Calculated properties

## orthorhombic CMo₂
PBE results
DOS near EF (about ±0.4 eV): 0.579 states/eV per atom